DFT results

In experiments on BN (P-6m2), a = 2.504, c = 6.674 Å (α-BN, graphite type). In experiments on BN (cubic, F-43m), the density is 3.48 g/cm³ (theoretical full density). r²SCAN+rVV10 predicts that BN (P-6m2) has a cell length a of 2.500 Å, a D_calc of 2.340 g/cm³, a mean distance to the closest neighbouring atom of 1.444 Å and a mean interlayer distance of 3.254 Å. GGA-PBE predicts that the point defect Pb_Ga in indium gallium nitride (InGaN₂) (P3m1, #156) (1 in 9) has a cell length a of 3.436 Å, a unit cell dimension c of 5.600 Å, an average distance from the impurity site to the 4 nearest atoms of 2.293 Å and a change in average atomic volume of 2.949 %. GGA-PBE gives the point defect Sb_Ta in hafnium tantalum niobium nitride (Hf₂TaNbN₄) (P3m1, #156) (1 in 4) a cell length a of 3.091 Å, a unit cell dimension c of 11.06 Å, an average distance from the impurity site to the 6 nearest atoms of 2.408 Å and a change in average atomic volume of 2.299 %. GGA-PBEsol gives the point defect N_O (site 6 of 6) in magnesium zinc oxide (MgZnO₂) (P3m1, #156) (1 in 18) a cell length a of 3.262 Å, a unit cell dimension c of 15.44 Å, an average distance from the impurity site to the 4 nearest atoms of 1.936 Å and a change in average atomic volume of -0.101 %.